Q: What does SevenNet-0 (machine-learned potential) give for Ga6BiPO14 in R3m (remark: doubtful: the cell and its end members may not have kept one structure)?
A: The E_mix (ref. Ga3PO7 and Ga3BiO7, both R3m) is 18.23 meV atom⁻¹.